Simulation summary

crystal & space group & method & result \\
\hline
antifluorite dipotassium monosulfide & - & r²SCAN+rVV10 shifted to the HSE06 gap & refractive index in the long-wavelength limit 1.75; ion-clamped dielectric constant 3.08; refractive index at 589 nm 1.82; Abbe coefficient 15; lowest photon energy with direct absorption coefficient α$_{dir}$ ≥ 1 μm⁻¹ 3.57 eV; calculated absorption onset energy minus bandgap 0.21 eV \\
Gd3Fe4CmO12 & Pm & r²SCAN+U shifted to the HSE06 gap & refractive index in the long-wavelength limit 2.24; ion-clamped dielectric constant 5.00; refractive index at 589 nm 2.32; long-wavelength refractive-index anisotropy 0.036; optical birefringence at 589 nm 0.042; Abbe coefficient 19 \\
aramayoite (Ag$_{3}$BiS$_{6}$Sb$_{2}$) & - & r²SCAN shifted to the HSE06 gap & refractive index in the long-wavelength limit 3.10; ion-clamped dielectric constant 9.59; refractive index at 589 nm 3.66; long-wavelength refractive-index anisotropy 0.122; optical birefringence at 589 nm 0.185; lowest photon energy with direct absorption coefficient α$_{dir}$ ≥ 1 μm⁻¹ 2.11 eV \\
scandium tungstate & Pbcn & r²SCAN shifted to the HSE06 gap & refractive index in the long-wavelength limit 1.78; ion-clamped dielectric constant 3.17; refractive index at 589 nm 1.81; long-wavelength refractive-index anisotropy 0.009; optical birefringence at 589 nm 0.009; Abbe coefficient 34 \\